When a Ga atom (neighbours O at 1.82, 1.83, 1.85 and 1.94 Å; nearest metal Zn at 2.99 Å; 3.6 Å from the defect) at interstitial H (charge +1; as a hydroxyl; nearest metals Zn at 2.6 Å, Zn at 2.7 Å, Zn at 2.8 Å, Zn at 3.0 Å and Zn at 3.0 Å) in a-Ga-Zn-O (cation ratio Ga:Zn = 1:5) is calculated with r²SCAN (remark: such values missed their lab check; a learned potential made the glass; includes a lasting rearrangement of the glass), the C_Q (e²qQ/h) of ⁷¹Ga is 16.0 MHz and the asymmetry parameter of the nuclear quadrupole interaction is 0.72.
When a Ga atom (with a share of the trapped electrons; neighbours O at 1.87, 1.91 and 1.95 Å; nearest metal Ga at 2.52 Å; 1.26 Å from the defect) at an O vacancy (charge 0; the missing O was bonded to 3 Ga; nearest metals Ga at 1.3 Å, Ga at 1.7 Å, Ga at 2.4 Å, Ga at 3.3 Å and Ga at 3.7 Å) in non-crystalline Ga2O3 is calculated with LAK on r2SCAN geometries (remark: such values missed their lab check; a learned potential made the glass; the sign means little, as η is near 1), the C_Q (e²qQ/h) of ⁷¹Ga is 25.4 MHz and the asymmetry parameter of the nuclear quadrupole interaction is 0.99.